Simulation summary

crystal, space group, system, functional, remark, energy of the pair relative to the two isolated defects [eV]
Zr₂Pt₄S₆AsSe₅, Cm, near configuration, DFT-r2SCAN, doubtful: it includes the strain energy of another functional's geometry, -0.381